Simulation summary

tetragonal NiTaO4 [I41md, No. 109] by classical Monte Carlo in a field (on HSE06's couplings and r²SCAN+U's moments) -> peak isothermal entropy change per unit volume in a 5 T field 11 mJ/(cm³ K), ΔS_max magnitude (0–5 T) 1.4 J/(kg K)